Calculations on the (11-20) surface of CdZn2S2Te (space group P3m1) (6.1 Å film) with WC yield an electron affinity of 3.55 eV.
Calculations on a (100)-oriented surface of Ag$_{2}$S$_{3}$ (space group Fdd2, #43) (12.0 Å film) with PBEsol+D3 yield an electron affinity of 4.37 eV.
Calculations on a (010)-oriented surface of Cu$_{2}$MgSiSSe$_{3}$ (space group Cm, #8) (7.9 Å film) with GGA-PBEsol yield an electron affinity of 3.90 eV.
Calculations on a (110)-oriented surface of ZnCdS$_{2}$ (space group Pmc2$_{1}$, #26) (3.4 Å film) with N12 yield an electron affinity of 3.22 eV.
With vdW-DF-C09, we obtain for a (11$\bar{2}$0)-oriented surface of ZnCd$_{4}$O$_{5}$ (space group R3m, #160) (7.0 Å film) an electron affinity of 4.85 eV.
With GGA-PBEsol, we obtain for a (010)-oriented surface of Ca$_{5}$SrO$_{6}$ (space group C2/m, #12) (15.4 Å film) an electron affinity of 1.39 eV.
With HSE, we obtain for a (100)-oriented surface of ZnCd$_{4}$Te$_{5}$ (space group I$\bar{4}$, #82) (10.1 Å film) an electron affinity of 3.84 eV.
With GGA-PBEsol, we obtain for the (100) surface of γ-TeO2 (space group P212121) (8.6 Å film) an electron affinity of 3.91 eV.
Calculations on a (11$\bar{2}$0)-oriented surface of Al$_{3}$GaAs$_{3}$Sb (space group P3m1, #156) (4.1 Å film) with GGA-PBEsol yield an electron affinity of 3.81 eV.
Calculations on a (11$\bar{2}$0)-oriented surface of Cd$_{3}$Mg$_{2}$S$_{3}$Te$_{2}$ (space group R3m, #160) (6.4 Å film) with SCAN+rVV10 yield an electron affinity of 3.67 eV.
Calculations on a (10$\bar{1}$0)-oriented surface of SnSiGe$_{2}$ (space group P$\bar{3}$m1, #164) (10.7 Å film, hydrogen-capped) with r²SCAN yield an electron affinity of 3.91 eV.
With BLYP, we obtain for a (100)-oriented surface of LiKS (space group P4/nmm, #129) (17.1 Å film) an electron affinity of 1.40 eV.
With r²SCAN, we obtain for the (11-20) surface of PdNiF6 (space group R-3) (4.9 Å film) an electron affinity of 7.48 eV.
Calculations on a sheet of Y2CBr2 (space group R-3m) (2 layers) with rVV10 yield an electron affinity of 4.88 eV.
Calculations on the (100) surface of AgTaO3 (space group P4/mbm) (5.5 Å film) with GGA-PBEsol yield an electron affinity of 3.78 eV.
With HISS, we obtain for a (11$\bar{2}$0)-cut slab of PtY$_{2}$As$_{2}$ (about 8 Å thick (on the ordered crystal's own axes), with Pd for the outermost Pt) an electron affinity of 3.39 eV.
With r2SCAN+SOC, we obtain for a (010)-oriented surface of In$_{3}$NAsSb (space group Cm, #8) (6.1 Å film) an electron affinity of 4.25 eV.
With GGA-PBEsol, we obtain for a (010)-oriented surface of HgCd$_{4}$SeTe$_{4}$ (space group Cm, #8) (6.8 Å film) an electron affinity of 3.94 eV.
Calculations on a (100)-oriented surface of CdZn$_{2}$Te$_{3}$ (space group Cmc2$_{1}$, #36) (19.7 Å film) with optB86b-vdW yield an electron affinity of 4.06 eV.
Calculations on a (11$\bar{2}$0)-oriented surface of LaNa$_{3}$Cl$_{6}$ (space group R$\bar{3}$, #148) (3.5 Å film) with HSE yield an electron affinity of 2.38 eV.
Calculations on a (100)-oriented surface of CsO$_{2}$Cl (space group Cmcm, #63) (12.9 Å film) with GGA-PBEsol yield an electron affinity of 2.29 eV.
In the lab, SnO2 (P42/mnm) shows an electron affinity of 4.8 eV. With r2SCAN+SOC, we obtain for a (101)-oriented surface of tetragonal rutile SnO$_{2}$ (10.7 Å film) an electron affinity of 6.16 eV.
Calculations on a (110)-oriented surface of MnLiF$_{4}$ (space group P2$_{1}$/c, #14) (8.5 Å film) with LDA+U yield an electron affinity of 5.70 eV.
With PBEsol+D3(BJ), we obtain for a sheet of Bi2Sb4Se3Te6 (space group Cm) (1 layer) an electron affinity of 4.32 eV.